DFT results

Q: What does LDA give for MgCdHg₃ZnTe₆ (space group P1, #1)?
A: The alloy formation enthalpy from the Cm parent compounds Cd₂Hg₃ZnTe₆ and Mg₂Hg₃ZnTe₆ is 0.346 meV per atom.